α-cristobalite SiO2(101) with 4.9 single silanols per nm², band of the antisymmetric C-H stretch of CH3 bonded to N (the 3rd highest in wavenumber of 3 such; one mode per cell) at the reacting site after the step Hf-O-H* + SiH(NMe2)3 → Hf-O-SiH(NMe2)2* + HNMe2 (earlier: HfCl4 binds at O-H and loses Cl as HCl, then H2O replaces the grafted group's Cl with OH, releasing HCl (three times)), 1.6 nm² cell | PBEsol (remark: the product may have lower forms) | mean length of the bonds involved in the stretch 1.109 Å
clean 2×1-reconstructed Si(001) surface, band of the antisymmetric C-H stretch of CH3 bonded to Ge (2 modes per cell) at the reacting site after the step GeH3CH3(g) → GeH2CH3* + H* (at the two atoms of one dimer (bare Si and bare Si)), 2.4 nm² per periodic cell | r²SCAN+rVV10 (remark: the product may have lower forms) | mean length of the bonds involved in the stretch 1.091 Å | Cartesian spring constant between the bonded atoms along the internuclear axis 30.8 eV/Å²